Calculated properties

At the r²SCAN with semicore states level, a Zn atom (bonded to 4 O at 1.92 to 2.08 Å) in amorphous In-Zn-O with In:Zn = 1:5 (melt-quench model no. 2, without defects) (remark: such values missed their lab check; a learned potential made the glass) shows a ⁶⁷Zn quadrupolar coupling constant C_Q of 23.4 MHz.
According to r²SCAN+rVV10, Pt adatom on a freestanding 2H-MoTe$_2$ monolayer (remark: the same atoms are lower as another defect; not checked against measurements) has a binding energy of the free neutral atom to the sheet (positive if bound) of 3.64 eV.
At the rev-vdW-DF2//r²SCAN+rVV10 level, the reaction H2(g) + Br* → H* + HBr(g) (exchange with a surface group; the two bonds swap partners) at a surface Si atom on bromine-covered silicon (001) 2×1 surface (surface cell area 2.36 nm²) (remark: not checked against measurements) shows a ΔE$_{ads}$ before reaction (negative if bound) of -0.04 eV, an energy of reaction between isolated reactants and isolated products of 0.76 eV, a reaction energy ΔE, separated reactants → adsorbed products (before desorption) of 0.60 eV and an E$_{des}$ of the gaseous product of 0.16 eV.
At the HISS level, H interstitial in amorphous Ga-Zn-O (Ga:Zn = 1:1) (E$_F$ at CBM, ½H$_2$ as reference state, 162-atom structure no. 3) (remark: a learned potential made the glass; not checked against measurements; includes a lasting rearrangement of the glass) shows a minimum formation energy across sites in the -1 charge state (O–H configuration with two electrons trapped nearby) of -0.61 eV.
At the PBEsol on HSE06 geometries level, a missing As atom in GaAs (gallium arsenide) (charge +2, spin 1/2, about C3v symmetry, nucleus: Ga with 3 As at 2.41 to 2.42 Å, with the most spin, mean of 3 alike) (remark: this charge is never the stable one) shows a Voronoi atomic spin population ρ of 0.176 electrons.
According to PW6B95-D3(BJ)//ωB97X-D3(BJ), gas-phase abstraction from YCl$_3$ by SiH$_3$ to form YCl$_2$ and SiH$_3$Cl (remark: the same calculation in ωB97M-V missed its lab check on transition metals' reaction enthalpies) has an enthalpy change from reactants to products at 298 K of 54.2 kJ/mol.
At the ωB97M-V/SMD//B3LYP-D4 level, the aqueous oxidation of the Si-Si bond of Si(OH)-Si under the dimer of a nine-atom cage cut from Si(100) and capped with H (a cluster model of silicon) by H2O2 (3 more waters included explicitly, 1 mol dm⁻³ etchant, oxidation proceeds stepwise) (remark: this method missed its lab check) shows an in vacuo electronic energy contribution to the free energy of activation at 25 °C of 3.1 kJ/mol, a ΔΔG‡_solv (continuum model, 25 °C) of 29.5 kJ/mol, a contribution of the zero-point energy change to the free energy of activation at 25 °C of -0.6 kJ/mol, a thermal enthalpy contribution to ΔG‡ at 25 °C of -3.5 kJ/mol and an entropic contribution (−TΔS‡) to the Gibbs free energy of activation at 25 °C of 61.6 kJ/mol.
At the rev-vdW-DF2 level, decomposition of adsorbed W(CO)$_6$ to adsorbed W(CO)$_5$ and adsorbed CO on the W(110) surface (remark: this method missed its lab check; the path may rise further; only an estimate, as no saddle converged) shows a transition-state energy relative to the adsorbed reactant of 0.38 eV and a TS energy vs. gas-phase reactant of 0.00 eV.
According to HSE06 ΔSCF on r²SCAN+rVV10 geometries, a surface Hf atom (bonded to 4 O, and to Cl of the adsorbate; 0.8 Å below the adsorbate-free surface's top heavy atom) beside reacted HCl (split into Cl (on Hf) and H (on O)) on bare monoclinic HfO2(001) (coverage 0.95 per nm²) (remark: its lab check passed, but had no case like this; the surface is metastable, as it has a lower form; other products may be lower; less sure for a transition metal in a compound) has a Hf 4f7/2 BE shift from the substrate signal of -0.04 eV.
At the transition-state theory on rev-vdW-DF2//r²SCAN+rVV10 (no better than guessing on published processes) level, the initial uptake of ZrCl4 after the inhibitor (dimethylamino)trimethylsilane (100 Pa; a layer with a one-molecule gap in each cell wherever it stays) on bare TiN(100) against amorphous SiO$_2$ terminated by 4.1 OH per nm² (precursor pressure of 10 Pa) (remark: this method missed its lab check on sticking probabilities; first steps on ideal surfaces, not a film's selectivity; one patch of a glass that a learned potential made; the slab has a lower form; this approach missed its lab check on selectivity; uptake on SiO2 may be too high; uptake on TiN(100) may be too high) shows a log₁₀ of the uptake-rate ratio of TiN(100) to SiO$_2$ at 150 °C of 2.7 and a log₁₀ of the uptake-rate ratio of TiN(100) to SiO$_2$ at 250 °C of 3.0.
At the HSE level, polar orthorhombic (Pca21) Hf0.5Zr0.5O2 with V on 12.5% of the cation sites and compensating vacancies on 3.12% of the cation sites (stress-free, one quasi-random Zr14Hf13V4O64 cell, single domain, axis 1 the long one and 3 along the polarization as counted from fluorite) (remark: not checked against measurements; the polar phase is strongly distorted; uncertain, as one strain is very soft) shows a d33 piezoelectric coefficient of -5.4 pm/V, a d31 piezoelectric coefficient of -13.8 pm/V, a d32 piezoelectric coefficient of 1.3 pm/V, a d15 piezoelectric coefficient of -16.8 pm/V and a d24 piezoelectric coefficient of 7.1 pm/V.
At the transition-state theory on optB88-vdW//r²SCAN+rVV10 level, the reaction MoCl5 → MoCl4* + Cl* at a full inhibitor layer of hexafluoroacetylacetone (enol) (bound by Hhfac + OH* → C5HO2F6* + H2O; 2.7 per nm²) on a-Al$_2$O$_3$ (7.2 OH/nm²) (1.11 nm² supercell, gas pressure 10 Pa) (remark: not checked against measurements; a product has no bond to the surface, and might desorb; a surface atom is drawn up, over an unknown barrier; an unconfirmed saddle; one patch of a glass that a learned potential made; other bonds change too; the product can fall back, so it assumes a further step that takes 1 s; the slab has a lower form; with estimated vibrations) shows a log10 of net reaction events per site per second at 250 °C, disregarding competing reactions of -16.9, a log10 of net reaction events per site per second at 400 °C, disregarding competing reactions of -13.8 and a log10 of net reaction events per site per second at 550 °C, disregarding competing reactions of -13.5.
According to r²SCAN on r²SCAN+rVV10 geometries, a C atom (in C3H9Si; bonded to 3 H and Si; one of 3 alike) of the adsorbed product of the step SiHMe3 → SiMe3* + H* on bare Ir(111) (coverage 0.98 per nm²) (remark: the product may have lower forms) has a ground-state q$_{Bader}$(C) of -0.71 e, a Bader charge on C in the core-hole state, including the charge of the hole of -1.39 e and a screening electrons gained by the adsorbate with the core hole (Bader count, which overstates charge transfer) of 0.50.
At the RPBE on r²SCAN+rVV10 geometries level, one Ni atom on free-standing pristine monolayer 1T-SnS2 (remark: the same calculation in r2SCAN+rVV10 missed its lab check) shows an E$_{ads}$ at the most favorable site, referenced to the isolated atom, positive for binding of 3.80 eV and a saddle-point energy for permeation relative to the free atom of -1.63 eV.
According to HISS, an N dangling bond (backed by two Si) with added H near the interface of SiO2 on Si3N4 (4.4 Å into the amorphous Si3N4 from interface 1) (remark: one site in one model; a lower structure may be missing; not checked against measurements) has a dissociation energy for release of a free H atom, defect charge q = 0 in both initial and final states of 4.97 eV, a H binding energy with E$_F$ at the valence band edge of a-Si$_3$N$_4$ (free-atom reference, positive = bound) of 4.54 eV, a H binding energy with E$_F$ at midgap of a-Si$_3$N$_4$ (free-atom reference, positive = bound) of 4.17 eV and a detachment energy of hydrogen as a free atom when the Fermi level lies at the conduction band edge of amorphous Si$_3$N$_4$ of 1.53 eV.
At the r²SCAN level, H$_{\mathrm{i}}$ migration in ZnO (zinc oxide) (path: the lowest for long-range travel, charge +1) (remark: not checked against measurements) shows a migration barrier E$_m$ of 0.72 eV.
According to ωB97M-V/SMD//B3LYP-D4, Si–Ge bond cleavage in SiH$_2$F-GeH$_3$ (a cluster model of SiGe) by HF$_2$⁻ in aqueous solution (1 M etchant, 3 more waters treated explicitly, associative channel) (remark: this method missed its lab check; ωB97M-V's barriers for Ge and SiGe are far above those from measured etch rates) has a Gibbs free energy barrier at 25 °C (largest rise from the reactants or any preceding minimum) of 45.1 kJ/mol, a log10 of the Eyring rate constant per bond (s⁻¹) at 25 °C and 1 M etchant of 4.9 and a log10 k$_{Eyring}$ (second order, per bond, k in L mol⁻¹ s⁻¹, dilute limit, 25 °C) of 4.9.
At the HSE06 on r²SCAN geometries level, a Ga atom (bonded to 4 O; 3.21 Å from the defect) at interstitial H (charge +1; as a hydroxyl; nearest metals Zn at 2.5 Å, In at 2.7 Å, Ga at 3.2 Å, Ga at 3.4 Å and Zn at 3.5 Å) in amorphous InGaZnO$_4$ with a low mass density of 5.24 g cm⁻³ (remark: such values missed their lab check; a learned potential made the glass) shows a ⁷¹Ga quadrupolar coupling constant C_Q of -12.7 MHz.
At the r²SCAN+rVV10 level, a free-standing (111) slab of polar orthorhombic (Pca21) ZrO$_2$ with 5 cation layers (1 adsorbed H$_2$O per face in a 46 Å² cell, negative face given 1 H⁺ taken from the positive face, polar direction c) (remark: not checked against measurements) shows a Δd_1,2/d$_{bulk}$ (cation layers counted from the positive-polarization face) of 0.3 %, a Δd_2,3/d$_{bulk}$ (cation layers counted from the positive-polarization face) of -0.2 %, a Δd_3,4/d$_{bulk}$ (cation layers counted from the positive-polarization face) of 0.0 % and a Δd_4,5/d$_{bulk}$ (cation layers counted from the positive-polarization face) of 0.0 %.
According to r²SCAN+rVV10, the reaction Si-Si + NH3 → Si-NH2 + H-Si of one molecule with one Si-Si bond in hydrogenated amorphous silicon, with 10% H (modelled as H12Si108) (at one 2.49 Å bond picked for a low transition state, with the attacked Si bonded to 4 Si, and the leaving Si to 4 Si at angles of 82°, 111° and 132° to the bond) (remark: this method missed its lab check on reaction energies; a learned potential made the glass; some cells of the glass have a lower form) has an energy of reaction from the separated gas molecule and glass, negative when energetically favored of -0.66 eV.
At the r²SCAN+rVV10 level, a 4-layer stack of MoS2 in AbA CaC BcB CbC stacking (sites lettered from the bottom, anions in capitals) (remark: not checked against measurements) shows a computed bandgap of 1.1 eV.
At the GGA-PBEsol level, a 5-atom Ru cluster on bare WC(0001), ending in W (lowest form found, unreacted with the surface) (remark: the same calculation in r2SCAN+rVV10 missed its lab check; a larger cell may hold a lower, longer shape) shows an energy to remove one atom from the cluster as an isolated adatom of 0.80 eV.
At the RPBE + dilute-defect thermodynamics with r²SCAN vibrations level, a missing Li atom in cubic Al$_3$Li (#221) (remark: the same calculation in r2SCAN missed its lab check on diffusion in compounds) shows a log10 of the equilibrium defect concentration per lattice site at 400 °C in the stoichiometric crystal of -4.6, a lg c$_d$ at thermal equilibrium, 400 °C, +0.2 at.% Al off stoichiometry, c$_d$ per lattice site of -4.6 and a lg c$_d$ at thermal equilibrium, 400 °C, +0.2 at.% Li off stoichiometry, c$_d$ per lattice site of -4.7.
At the HSE level, B on Si's site next to N on O's site in alpha-quartz SiO2 (P3221) (charge -1, spin 1/2, about C1 symmetry, nucleus: B with 3 O at 1.47 Å and 1 N at 1.53 Å, part of the defect, 1.53 Å from the atom with the most spin) (remark: in a test radical the isotropic part was over 25% off the all-electron value) shows an a$_{iso}$(¹¹B) of -22.2 MHz and a b(¹¹B) (A∥ = a + 2b) of 2.93 MHz.
According to rev-vdW-DF2, one chlorine atom incorporated on the zirconium sublattice of ZrSi$_2$ at 4.3 Å below the silicon-terminated (021) face (axes c < a < b, Cl relaxes off the site) (remark: this method missed its lab check on pure metals) has an E$_f$(Cl_Zr) vs. HCl(g) − 0.5 H$_2$(g) and solid Zr of 5.86 eV and an energy of segregation from the corresponding site 4.6 Å deep to this site (negative if favorable) of 0.66 eV.
At the B2GP-PLYP-D3(BJ)//ωB97X-D3(BJ) level, the gas-phase DEA reaction MoI$_3$ + e⁻ → MoI$_2$⁻ + I (remark: not checked against measurements) shows a thermodynamic threshold energy at 0 K of -0.01 eV.
At the HSE06 (partly with r²SCAN force constants) + T-matrix and Boltzmann transport level, Pb on Ga's site in wurtzite GaN (P63mc) (charge +1, no free-carrier scattering, 1e20 defects/cm³, averaged over directions) (remark: the same calculation in r2SCAN missed its lab check on dopants that give free carriers; from a small supercell, whose images affect the defect strongly) shows a phonon thermal conductivity at 300 K with the defect's mass mismatch but unchanged force constants of 107 W/mK.
At the one-shot HSE06 on r²SCAN+rVV10 orbitals and geometries level, anatase TiO$_2$ (001) (bulk I41/amd, free-standing slab, 6 cation layers) (bare slab subjected to a biaxial strain of +2%) (remark: not checked against measurements; one-shot gaps come out too wide in this compound; the k-mesh can miss a band edge) shows a bulk-referenced electron affinity (average of the two surfaces) of 3.90 eV.
According to PW6B95-D3(BJ)//ωB97X-D3(BJ), the oxidative addition IrCl3(g) + NH3(g) → IrH(NH2)Cl3(g) (remark: the same calculation in ωB97M-V missed its lab check on activation energies; strong spin-orbit coupling is left out) has an enthalpy barrier at 298 K with respect to the free reactants on the triplet potential energy surface of -8.6 kJ/mol.
At the r²SCAN+rVV10 level, polar orthorhombic (Pca21) ZrO2 with Ba on 3.12% of the cation sites and compensating vacancies on 1.56% of the O sites ((111) film at +1% biaxial strain, one quasi-random Zr31BaO63 cell) (remark: not checked against measurements) shows an a-axis lattice parameter of 5.315 Å, a b of 5.083 Å and a unit-cell dimension along the c axis of 5.124 Å.
According to LAK + Landauer transport, the N-terminated rock-salt TiN(111) / hcp Ru(0001) junction (stack given from the bottom upwards, 7:9 matched surface cells, coherency strain up to 1.2%, azimuthal misorientation 19° between successive crystals' close-packed rows) (remark: the same calculation in r2SCAN missed its lab check on sharp joins of pure metals; an idealized interface) has an areal resistance of 1.27 fΩ m², a mean electron reflection coefficient for incidence from the bottom TiN layer of 61.3 %, an electron reflection coefficient R (mean), top Ru side incidence of 70.2 % and a G/A (Landauer) of 0.5165 ×10¹⁵ S/m².
At the rev-vdW-DF2 on r²SCAN+rVV10 geometries level, the reaction Si-O + H2 → Si-H + H-O of one molecule with one Si-O bond in amorphous SiO2 with one OH group to six Si (modelled as Si36O75H6) (mean over 3 typical bonds) (remark: barely checked against measurements; the glass is a bond-switching model; probably about 0.2 eV too low, to judge by coupled cluster on molecules) shows a ΔE‡ (relative to the separated gas molecule and glass) of 2.45 eV and an E$_{act}$ with respect to the molecule's most favorable state next to the bond of 2.22 eV.